{"formula": "tetragonal Cs2GeBr5I", "sg": "I4mm", "xc": "r²SCAN", "elastic stiffness constant C44 [GPa]": 8.35, "Voigt-Reuss-Hill Poisson ratio ν_VRH": 0.267, "isotropic aggregate V_P [km s⁻¹]": 2.120, "S-wave velocity of the polycrystalline material [km s⁻¹]": 1.196, "Debye temperature from elastic constants [K]": 118.9}
{"formula": "monoclinic Ca3Pt2Rh2Ge4", "sg": "C2/m", "case": "indium incorporated on the germanium sublattice (3-fold site), site fraction 1/12", "xc": "AM05", "N(E) within ~0.4 eV of E_F [states/eV per atom]": 0.412}
{"formula": "monoclinic Ge7S3Se4", "sg": "Cm", "case": "neutral germanium-site vacancy (site 5 of 7), supercell size: 42 atoms, reference: pure elements", "xc": "r²SCAN", "remark": "doubtful: it includes the strain energy of another functional's geometry", "formation energy [eV]": -0.1}
{"formula": "2H-WTe2", "sg": "P63/mmc", "case": "Y substituting for W, 1 in 8", "xc": "r2SCAN+rVV10", "a-axis lattice constant [Å]": 3.602, "cell parameter along the c axis [Å]": 14.21, "avg. dopant–NN distance (6 neighbors) [Å]": 2.918, "atomic volume change ΔΩ/Ω_0 [%]": 3.637}